Simulation summary

Calculations on Ba3FeSbO7 [I4mm, tetragonal] (transition: Néel) with HSE06 fit to orders yield a T_N^MF (HSE06, energy mapping) of 562 K, a Curie-Weiss temperature from HSE06 energy mapping of -607 K, a HSE06 spin-wave bandwidth from exchange constants fitted to magnetic orderings of 58 meV and a magnon velocity from HSE06 energy mapping of 25.2 km/s.
Calculations on inverse trirutile Cr2WO6 (transition: Néel) with HSE06 fit to orders yield a T_N^MF (HSE06, energy mapping) of 65 K, a Curie-Weiss temperature from HSE06 energy mapping of -53 K, a HSE06 spin-wave bandwidth from exchange constants fitted to magnetic orderings of 14 meV and a magnon velocity from HSE06 energy mapping of 4.6 km/s. As measured, it has a Curie-Weiss temperature of -196 K.